Within r2SCAN+rVV10, Cs2RbPtO2 in #58 is found to have a distance to the next valence band of its spin of 0.00 eV.

K4Pa3PuTe8 in #166 was studied in r2SCAN+rVV10, where its electrons per atom (filled shells, K 3p) equals 6.0, its band centre from the Fermi level (filled shells, K 3p) equals -15.17 eV, its electrons per atom (filled shells, Pa 6d) equals 2.5, its electrons per atom (filled shells, Pa 5f) equals 1.9, its band centre from the Fermi level (filled shells, Pa 5f) equals -0.75 eV and its electrons per atom (filled shells, Pu 6d) equals 1.9.